Formula  Space group  Case  Functional  Negative of the reaction energy for H2O uptake [eV per molecule]  Gravimetric H2O uptake in the first step [%]
spinel zinc indate  Fd-3m  species: H2O  HSE  0.72  15.1
tetragonal Ba2CuScO4  P4/mmm  species: H2O  r²SCAN  1.26  6.0